Calculated properties

Q: What does r²SCAN give for an In atom (bonded to 5 O and 1 H; to 5 O without the defect; 2.26 Å from the defect) at an O vacancy holding two H (charge 0; as two H on metals; the missing O was bonded to 1 In, 1 Ga and 1 Zn; nearest metals Ga at 1.7 Å, Zn at 1.8 Å, In at 2.7 Å, Zn at 2.8 Å and In at 3.5 Å) in low-density a-InGaZnO4 (ρ = 5.24 g/cm³) (remark: not checked against measurements; a learned potential made the glass; with the core hole its sign may differ)?
A: The initial-state In 1s core-level binding energy shift relative to the In average in the defect-free film is -0.06 eV and the defect-induced initial-state shift in the In 1s binding energy of the same atom is -0.09 eV.